Crystal, Space group, Theory, Electron density of states mass [m_e], Effective density of conduction states at 300 K [per cm³], Distance to the next conduction band of its spin [eV], Distance to the conduction bottom of the other spin [eV], Hole density of states mass [m_e], Effective density of valence states at 300 K [per cm³]
Ce₃IS₈Si₂, "C2/c, No. 15", r²SCAN, 31, 4.4e+21, 0.00, 0.08, 22, 2.6e+21